AuPdPr [C2/m, #12] | r²SCAN | shear modulus 20 GPa | Young's modulus 57 GPa
BaTa₂O₆ (barium metatantalate) [P3̄1m, #162] | r²SCAN+U, at the ground state's structure | estimated depth of Ce³⁺'s 5d level below the conduction band 0.78 eV
CuSb [P6₃/mmc, #194] | GGA-PBEsol | formation energy 0.00 eV/atom
Al₁₁ZnTi₄(1 1 3) [P4mm, #99] | r²SCAN | surface energy 1.61 J/m2
ScZr2Sn [Cmcm] | r²SCAN | formation energy -0.46 eV/atom
Ga₃RhYGe [I4mm, #107] | r²SCAN | bulk modulus 96 GPa
tetragonal germanium dioxide, antimony on the germanium site (Sb_Ge) | the study of a defect (r²SCAN, against HSE06's band edges) | defect's formation energy in mid-gap, under the growth that favours it -0.12 eV
V8N [C2/m], (111) surface | r²SCAN | work function 3.96 eV
rock-salt ZrN [Fm-3m], along: 1 0 0 | r²SCAN | ideal tensile strength 29.9 GPa | tensile strain at the peak stress 12 %
monoclinic barium orthotitanate(0 0 1) | band alignment in G0W0 (on r²SCAN's bands) (remark: about 1.0 eV more on a face of like energy) | ionisation energy by G0W0 at the most stable face 5.58 eV | electron affinity by G0W0 -0.87 eV
NiZrAs(2 1 0) [Pnma, #62], without spin polarization | r²SCAN | surface energy 1.37 J/m2
KNH₂ (potassium amide) [P2₁/m, #11] | r²SCAN+rVV10 | formation energy -0.45 eV/atom; vs expt.: formation enthalpy -128.9 kJ/mol (single crystal, 298 K)
gurimite (barium orthovanadate), (0001) surface | r²SCAN+U | adsorption energy of H on an anion 0.89 eV
Cu₁₆LuLa₇O₃₂ [C2, #5], element: Lu | harmonic phonons (r²SCAN, with PBEsol+U's Born charges) | root-mean-square displacement of Lu along one axis at 0 K by r2SCAN 0.0307 Å | root-mean-square displacement of Lu along one axis at 298 K by r2SCAN 0.069 Å
Tl₂Pd₂Sr(0 0 1) [Pnma, #62] | r²SCAN | surface energy 0.68 J/m2
Sr2ZrN2 [P-3m1] | r²SCAN+rVV10 | formation energy -1.19 eV/atom
MnNb₃₆Si₂₃(1 1 0) [Pmm2, #25], without spin polarization | GGA-PBEsol | surface energy 2.36 J/m2
Sc4CoAs [Pnma] | r²SCAN | bulk modulus 85 GPa
WGe₂ (tungsten digermanide) [Pnma, #62] | revTPSS | density 11.78 g/cm³ | states at Fermi level 0.13 per eV per atom; vs expt.: WGe2 (MoSi2 type, I4/mmm): density 12.1 g/cm³ (X-ray density, Ge-rich limit of homogeneity range, X-ray powder diffraction)
CuZrGe [Pnma, #62] | r²SCAN | formation energy -0.64 eV/atom
InKO₂ [R3̄m, #166], gap: HSE06, wavelength: 589, thickness: 500 | r²SCAN | calculated Kane energy of the transition across the least direct gap 0.00 eV
Ti₂Ge(1 0 1) [I4/mcm, #140] | r²SCAN (remark: on (101), with the saddle 0.92 eV below the gas) | barrier to splitting gaseous H2O in r2SCAN 0.00 eV
Mg4Mo2O9 [P-3c1], (10-13) surface | r²SCAN | surface energy 1.06 J/m2
PdMg₄Sr [Pmma, #51] | revTPSS | formation energy -0.28 eV/atom
AlGaNi [F4̄3m, #216] | GGA-PBEsol | net magnetic moment 0.00 μB/atom
Bi₃SrBa [Pnna, #52] | r²SCAN+rVV10 | net magnetic moment 0.00 μB/atom
Ag₃PmTe₃ [R3̄, #148] | r²SCAN+rVV10 | formation energy -0.66 eV/atom
SnAl₂O₅ [Cmcm, #63], strontium on the tin site (Sr_Sn) | the study of a defect (r²SCAN, against HSE06's band edges, with one trapped carrier's self-interaction removed) | defect's formation energy in mid-gap, under the growth that favours it 4.38 eV
SnZrY [I4/mmm, #139] | r²SCAN | surface energy of the lowest termination of the easiest face 0.80 J/m² | work function of the lowest termination of the easiest face 2.73 eV
Ga₄Sr₃ [Immm, #71] | r²SCAN | formation energy -0.53 eV/atom
Sn₇Be₁₆FeGe₈As₃₂ [P4̄, #81] | r²SCAN | largest atomic moment 3.39 μB | magnetisation 0.04 T | size of the spin polarisation at Fermi level 86 % | lead of parallel spins over the best other order 8 meV per magnetic atom
TlHgEu₂ [Fm3̄m, #225] | r²SCAN+rVV10 | volume 29.1 Å³/atom